DFT results

[r2SCAN+rVV10] adsorbed CHF3 on amorphous SiO2 at an OH coverage of 4.1 groups per nm², undissociated, 0.69 molecules/nm² (remark: one small patch, and a learned potential made the glass; the surface is metastable, as it has a lower form): d_min(H_ads···O_surf), nonbonded = 2.52 Å, maximum change in C–F bond length upon adsorption = 0.008 Å, maximum change in C–H bond length upon adsorption = 0.000 Å
[B3LYP-D4/C-PCM with no outer waters] aqueous [Hf(CH4N2O)(OH)4(H2O)], octahedral, singlet, ligand bound by 1 carbonyl O; ligand, in any protonation state: urea: bond length from Hf to the ligand's carbonyl O = 2.269 Å, minimum hafnium–oxygen bond length to an OH ligand = 2.030 Å, largest Hf–O(hydroxido) bond distance = 2.046 Å, Hf–OH2 bond length = 2.353 Å
[RPBE//rev-vdW-DF2] molecularly adsorbed ethylbenzene layer on molybdenum (110), 1.75 nm² cell, PhEt: ethylbenzene (remark: not checked against measurements): average adsorption energy per adsorbate at a coverage of 0.6 nm⁻² (negative if bound) = -0.88 eV, average adsorption energy per adsorbate at a coverage of 1.1 nm⁻² (negative if bound) = -0.82 eV, average adsorption energy per adsorbate at a coverage of 1.7 nm⁻² (negative if bound) = -0.71 eV, average adsorption energy per adsorbate at a coverage of 2.3 nm⁻² (negative if bound) = -0.43 eV
[r2SCAN+rVV10 on rev-vdW-DF2 geometries] β-Si3N4(0001) with 6.0 OH and 6.0 NH per nm², ordered monolayer of the silanetriol C4H12O3Si (O-H* + R-Si(OH)3 → O-Si(OH)2R* + H2O, R = butyl), 4 molecules per nm², 2 per cell (remark: not checked against measurements; the silanes aren't cross-linked): reaction energy per molecule relative to the uncoated surface and gas-phase molecules (negative = favorable) = -0.81 eV
[DD-r2SCAN] monoclinic zirconia, Os incorporated on the Zr sublattice, total magnetic moment 1 μB for q = -3 and 0 μB for q = -4, metastable configuration at q = -4 (remark: one charge is never the lowest (negative U); it has rearranged away from the named sites; the host also self-traps holes; such values missed their lab check): vertical luminescence energy for valence-band hole capture, initial defect charge -4 = 4.84 eV
[transition-state theory on r2SCAN+rVV10] clean Si(001)-2×1, with its top two layers of Ge, reaction SiHCl3(g) → SiHCl2* + Cl* (dissociative adsorption; the two halves go to the two atoms of one dimer) at whichever two nearby dimer atoms give the lowest path (bare Ge and bare Ge), 2.36 nm² cell (remark: this method missed its lab check on barriers): log10 of the reaction rate per free site in s⁻¹ from the gas at 1 Torr and 400 °C = 0.4, log10 of the reaction rate per free site in s⁻¹ from the gas at 1 Torr and 600 °C = 0.5, log10 of the reaction rate per free site in s⁻¹ from the gas at 1 Torr and 800 °C = 0.7, log10 of the reaction rate per free site in s⁻¹ from the gas at 1 Torr and 1000 °C = 0.8, base-10 logarithm of the rate constant (s⁻¹) at 400 °C, with the adsorbed state as the initial state = 8.7, base-10 logarithm of the rate constant (s⁻¹) at 600 °C, with the adsorbed state as the initial state = 9.4
[HSE06] H_i in a melt-quenched a-InGaZnO4 model, dT/dt = -270 K/ps during the quench, averaged over sites (remark: a learned potential made the glass; probably too shallow; leaves out levels buried in the valence band, so may be too shallow): occupied Kohn-Sham level of H relative to the CBM, charge state -1 = -2.01 eV
[r2SCAN] P42/nmc tetragonal ZrO2, Sc on 6.25% of cation sites, compensating O vacancies on 1.56% of O sites, film constrained in plane to the (001) net of the polar phase, biaxially strained by -2%, own lowest-energy orientation, alloy modeled by one Zr30Sc2O63 SQS (remark: not checked against measurements): shortest pseudocubic lattice parameter = 4.969 Å, bpc (apc ≤ bpc ≤ cpc) = 5.127 Å, longest edge of the pseudocubic cell = 5.171 Å